First-principles data

RhCoNb₁₀ (C2/m) ((100) in-plane biaxial strain of -3%) was studied in PET-OMat-S (machine-learned potential), where its volume per atom equals 16.9 Å^3/atom. Within DFT (r2SCAN), Ti2Zr3WC3 (P3m1) is found to have a ΔE_f of -0.57 eV per atom. silicon monophosphide (SiP) (P3̄m1) ((0001) in-plane biaxial strain of +2%) was studied in r2SCAN+D3(BJ), where its strain perpendicular to the (0001) plane equals -1.884 %. chalcopyrite ZnSiP2 (I-42d) was studied in DFT (PBEsol), where its lowest optical-branch frequency at the BZ center (negative for an imaginary mode) equals 100.2 1/cm. CoPtB2 (Amm2) (on the lattice of CoNiB2) was studied in MACE-MPA-0 (machine-learned potential) (remark: without LO-TO splitting), where its highest phonon wavenumber at q = 0 (without LO–TO splitting) equals 814 1/cm. Within DFT (PBEsol), BaLiCuSi (R3m) is found to have an elastic-constant Debye temperature T_D of 268.6 K. Al₃Ga₂PN₄ (R3m) was studied in SevenNet-0 (machine-learned potential) (remark: without LO-TO splitting), where its highest phonon wavenumber at q = 0 (without LO–TO splitting) equals 729 1/cm. zinc blende mercury(II) telluride was studied in LDA (VWN), where its calculated energy gap equals 0.00 eV. In experiments on HgTe (F-43m), the band gap is 0.0 eV (300 K). Ti₃C₂ (P3̄m1) (cell parameters taken from Zr₃C₂) was studied in hybrid DFT (HSE06), where its calculated energy gap equals 0.00 eV. Within hybrid DFT (HSE06), silver iron disulfide (AgFeS₂) (I4̄) (remark: without LO-TO splitting) is found to have a highest phonon wavenumber at q = 0 (without LO–TO splitting) of 360 1/cm. Rb2NaCaF6 (Fm-3m) was studied in LAK (remark: doubtful: it includes the strain energy of another functional's geometry), where its ΔE_f equals -3.07 eV per atom. Within PET-MAD-S 1.6 (machine-learned potential), InScMo2O8 (P-3m1) is found to have a c44 of 16.74 GPa, a Voigt-Reuss-Hill Poisson ratio ν_VRH of 0.273, a v_L (polycrystal) of 4.048 km/s, a transverse sound velocity v_t of the polycrystalline aggregate of 2.263 km/s and an elastic-constant Debye temperature T_D of 286.7 K. Al₂Pt₂LaB (P4/mmm) was studied in DFT (r2SCAN), where its ρ_0 × λ (∥ c) equals 24.22 10⁻¹⁶ Ω m². NiRuSc₂ (Fm3̄m) was studied in WC (remark: without LO-TO splitting), where its highest phonon wavenumber at q = 0 (without LO–TO splitting) equals 271 1/cm. ZnLa₃N (P4/mmm) was studied in DFT (r2SCAN), where its volume per atom equals 24.5 Å^3/atom. Within AM05, PbTe₂ (I4/mcm) is found to have a volume per atom of 33.1 Å^3/atom.